{"compound": "dissociative electron ionisation of an isolated ZrCl₂(OH) molecule into ZrCl₂⁺, neutral OH and 2 outgoing electrons", "method": "PBE0-D3(BJ)//ωB97X-D3(BJ)", "remark": "not checked against measurements", "0 K thermochemical threshold energy [eV]": 12.77}
{"compound": "Ni(CH₃N(CH₃)CH₂CHN(CH₃)CH₃)Cl₂* → NiCl₂* + CH₃N(CH₃)CH₂CHN(CH₃)CH₃* on the Al/Ni-terminated NiAl(110) surface", "method": "harmonic transition-state theory on rev-vdW-DF2", "remark": "this method missed its lab check on barriers; the barrier may be far too high, as the path may not begin at the reactant's lowest pose", "log10 k_f(200 °C) in s⁻¹": 2.0, "log10 k_f(300 °C) in s⁻¹": 4.1, "log10 k_f(400 °C) in s⁻¹": 5.6, "log10 of the backward rate constant in site⁻¹ s⁻¹ at 300 °C and unit coverages": 2.8}
{"compound": "the gas-phase dissociative electron attachment e⁻ + ZrHF3 → ZrF3 + H⁻", "method": "PBE0-D3(BJ)//ωB97X-D3(BJ)", "remark": "not checked against measurements", "0 K thermochemical threshold energy [eV]": 2.42}
{"compound": "hexagonal Si₃N₄", "space_group": "P6₃/m, no. 176", "system": "β-Si3N4-type structure, in uniaxial strain normal to (11-20), lateral lattice held", "method": "DFT (r2SCAN)", "small-strain constrained modulus [GPa]": 440}
{"compound": "AlMeCl2 adsorbed on bare Cu(111)", "system": "coverage 1.14 per nm², intact", "method": "r²SCAN+rVV10", "q_ads (Bader, net) [e]": 0.05, "adsorbate-induced work function change [eV]": 0.05}
{"compound": "diffusion of the Ti self-interstitial along the coincidence interface of C54 TiSi2(001) with bcc Ta(110)", "system": "matched at 6:15 surface cells, rotated by 10.7°, Ta strained by 1.6% and 0.2%, with a the shortest axis and c the longest", "method": "RPBE", "remark": "the same calculation in r2SCAN missed its lab check; an idealized interface", "segregation energy relative to the same defect in bulk TiSi₂ (negative = favourable) [eV]": -3.03}
{"compound": "gaseous GeMe3(StBu)", "system": "name: (tert-butanethiolato)trimethylgermane", "method": "B2GP-PLYP-D3(BJ)//ωB97X-D3(BJ)", "remark": "not checked against measurements", "vertical IP [eV]": 8.20, "AIE [eV]": 7.93}
{"compound": "Ga vacancy near the interface of Al2O3 on GaN(0001)", "system": "4.2 Å into the GaN from interface 2, the N face, (000-1), of GaN against Al2O3, at a site bonded to 4 N", "method": "hybrid DFT (HSE06)", "remark": "one site in one model; the defect moves or rebonds away from this site", "total spin magnetization in charge state +2 [μ_B]": 1, "minimum nitrogen–nitrogen separation across the vacancy in the +2 charge state [Å]": 1.43, "Hirshfeld spin on the main spin-bearing atom, N, q = +2 [μ_B]": 0.59}